DFT results

1. gaseous WPhF5, name: pentafluoro(phenyl)tungsten: ωB97X-D3(BJ) ∠(F–W–F)_max 170 °
2. gaseous WPhF5⁻, doublet, anion of: pentafluoro(phenyl)tungsten: ωB97X-D3(BJ) ∠(F–W–F)_max 179 °
3. gaseous W(iPr)F5, name: pentafluoro(isopropyl)tungsten: ωB97X-D3(BJ) ∠(F–W–F)_max 162 °